Calculated properties

We ran GGA-PBEsol on anatase TiO2:Y,P (1 Y and 1 P at Ti sites, 16-formula-unit cell) (lowest arrangement found, stress-free, space group Pm, the ideal anatase cell's axes a ≤ b) (remark: the same calculation in PBEsol on the r2SCAN+rVV10 structure missed its lab check) and found that its ε_∞ along a is 6.51, its clamped-ion permittivity along the b axis is 5.88 and its ε_∞ along c is 5.54.